DFT results

SrMgH4 in Cmc21, #36, negative charge carriers (e⁻); HSE06 + spin-orbit coupling; S at carrier concentration 1e+18 cm⁻³ and T = 600 K -664 uV/K; S at carrier concentration 1e+19 cm⁻³ and T = 600 K -466 uV/K; S at carrier concentration 1e+20 cm⁻³ and T = 600 K -275 uV/K; S at carrier concentration 1e+21 cm⁻³ and T = 600 K -115 uV/K
CsMnO4 in Pnma, #62; DFT-r2SCAN; position of the strongest Raman peak 936 cm^-1; percentage of the total Raman spectral area in the strongest line 34; scattering efficiency of the most intense Raman band 230 ×10⁻⁹ per cm per sr; spectrally integrated Raman efficiency (all bands) 670 ×10⁻⁹ per cm per sr; average high-frequency dielectric constant ε_∞ 2.74
ordered Ga0.5Al1.5O3 in R-3, #148, positive charge carriers (holes); r2SCAN + spin-orbit coupling; S at carrier concentration 1e+18 cm⁻³ and T = 300 K 768 uV/K; S at carrier concentration 1e+19 cm⁻³ and T = 300 K 570 uV/K; S at carrier concentration 1e+20 cm⁻³ and T = 300 K 373 uV/K; S at carrier concentration 1e+21 cm⁻³ and T = 300 K 186 uV/K
Mg2Si2AsP3 in C2; DFT-r2SCAN; largest thickness-shear coupling k² 1.2 %; largest thin-film piezoelectric coefficient e_31,f 0.28 C/m²; highest piezoelectric harvester figure of merit 0.9 GPa
Y2SnSe4 in C2/m, #12; r2SCAN+rVV10; square root of the per-axis mean-square displacement (MSD) of Y at 0 K 0.043 Å; square root of the per-axis mean-square displacement (MSD) of Sn at 0 K 0.048 Å; square root of the per-axis mean-square displacement (MSD) of Se at 0 K 0.045 Å
SiB3 in Imma, electrons; r2SCAN + spin-orbit coupling; peak thermoelectric power factor per relaxation time at 300 K 9.0 ×10¹⁰ W/(m K² s); peak thermoelectric power factor per relaxation time at 600 K 21 ×10¹⁰ W/(m K² s); peak thermoelectric power factor per relaxation time at 900 K 31 ×10¹⁰ W/(m K² s)
La3Y13O24 in C2, #5, at a temperature of 300 K; DFT-r2SCAN; lattice thermal conductivity along the a axis 7.9 W m⁻¹ K⁻¹; κ_lat (b axis) 7.8 W m⁻¹ K⁻¹; phonon thermal conductivity parallel to c 8.2 W m⁻¹ K⁻¹
Ba2BiSbO6 in Fm-3m, #225, negative charge carriers (e⁻); r2SCAN + spin-orbit coupling; S at carrier concentration 1e+18 cm⁻³ and T = 600 K -580 uV/K; S at carrier concentration 1e+19 cm⁻³ and T = 600 K -383 uV/K; S at carrier concentration 1e+20 cm⁻³ and T = 600 K -197 uV/K; S at carrier concentration 1e+21 cm⁻³ and T = 600 K -69 uV/K